compound & space group & system & method & calculated VBM–CBM gap [eV] & experiment \\
\hline
triclinic C8H6N2O2Te4 & P-1 & - & HSEsol & 0.0 & - \\
monoclinic InCrO2 & C2/m & under biaxial strain of +1.5% in the (010) plane & PBEsol & 0.0 & - \\
CdB2O4 & I4/m & -3.6% uniaxial strain along [001] & PBEsol & 2.6 & - \\
VPtGe & P21/m & - & HISS+SOC & 0.0 & - \\
h-BN & P63/mmc & -3.6% uniaxial strain along [1-100] & GW (G0W0 from PBE) & 5.2 & unstrained BN (h-BN, P63/mmc): band gap 5.9 eV (approximate) \\
orthorhombic WTeO6 & Cmmm & under biaxial strain of -0.8% in the (100) plane & PBE0@PBE & 3.7 & - \\
cubic LiMgCoPb & F-43m & - & LDA & 0.0 & - \\
orthorhombic VNbO4 & Cmm2 & 120° spiral magnetic order & LDA+U & 0.0 & - \\